crystal & system & theory & remark & result \\
\hline
bare β-Ga2O3(010) & surface Ga atom (bonded to 5 O; 1.7 Å below the adsorbate-free surface's top heavy atom) beside reacted HCl (split into Cl (on Ga) and H (on O)), coverage 0.73 per nm² & HSE06 ΔSCF on r2SCAN+rVV10 geometries & its lab check passed, but had no case like this; the surface is metastable, as it has a lower form; other products may be lower & core-level Ga 2p3/2 binding-energy shift (relative to the substrate's own line) 0.09 eV \\
low-cristobalite SiO2 (101) facet terminated by single silanols at 4.9/nm² & Ga atom (in CH5GaN; bonded to N and C, and to 2 O of the surface) of the adsorbed product of the step O-GaMe2* + NH3 → O-GaMe(NH2)* + CH4 (earlier: GaMe3 binds at O-H and loses Me as CH4), adsorbed at an areal density of 0.61/nm² & HSE06 ΔSCF on r2SCAN+rVV10 geometries & not checked against measurements; the product may have lower forms & core-level Ga 2p3/2 binding-energy shift (relative to Ga bonded to 3 C in gaseous GaMe3) 0.58 eV \\